Calculated properties

Task: estimate the a search for surface states (r2SCAN) result for orthorhombic barium disilicate (No. 64).
Answer: calculated extension of empty surface states into the gap from the conduction band edge 0.00 eV, calculated extent of occupied surface states into the band gap 0.00 eV and calculated total extent of surface states into the band gap 0.00 eV

Q: What does HSE06 with spin-orbit coupling where it matters, at 300 K give for monoclinic Ca5Si2N6 (No. 12)?
A: The HSE06 electron DOS mass is 1.69 m_e.

Q: What does r2SCAN give for Sc7Au2Te2 (Imm2)?
A: The volume is 23.1 Å^3/atom.

Q: What does HSE06 give for Li2MnO2 (P-3m1)?
A: The calculated VBM–CBM gap is 4.34 eV.

Q: What does r2SCAN+rVV10 give for orthorhombic SnBiSe2Br (No. 62)?
A: The volume is 30.8 Å^3/atom.

Task: estimate the r2SCAN result for the (11-22) hexagonal Nd5Ge3O surface (No. 193).
Answer: surface energy per unit area 0.97 J m-2

Task: estimate the r2SCAN result for orthorhombic NiYSi2 (No. 63).
Answer: bulk modulus B 131 GPa

Q: What does r2SCAN give for the (101) orthorhombic RhNiGe surface (No. 62) (no spin)?
A: The surface energy per unit area is 1.91 J m-2.

Task: estimate the r2SCAN+rVV10 result for orthorhombic Cd3Mg2Se5 (No. 36).
Answer: density 4.73 g/cm³, formation energy with respect to competing phases 9 meV per atom and energy of cohesion 3.13 eV per atom

Task: estimate the HSE06 result for tetragonal ZnCuAgGeTe4 (No. 82).
Answer: calculated smallest direct gap 0.37 eV and calculated band-gap energy (incl. SOC) 0.13 eV

Task: estimate the r2SCAN result for L12 PbPt3 (No. 221).
Answer: G 47 GPa and elastic modulus (E) 130 GPa

Task: estimate the r2SCAN result for monoclinic Co2UEr2 (No. 12).
Answer: bulk modulus B 89 GPa

Q: What does r2SCAN+U give for the (210) surface of spinel CdFe2O4 (Fd-3m) (remark: may be polar)?
A: The surface energy per unit area is 1.38 J m-2.

Task: estimate the r2SCAN+rVV10 result for the (100) orthorhombic BiSnKCs surface (No. 57).
Answer: surface energy per unit area 0.35 J m-2

Task: estimate the r2SCAN+rVV10 result for cubic Os4Na3O12 (No. 204).
Answer: highest magnetic moment on any atom 0.85 μ_B, magnetisation μ_0M 0.00 T, absolute DOS spin polarization at E_F 0.00 % and min(E_non-FM) − E_FM -121 meV per magnetic atom

Q: What does HSE06 give for RbMgCl3 (P63/mmc)?
A: The calculated smallest direct gap is 6.45 eV.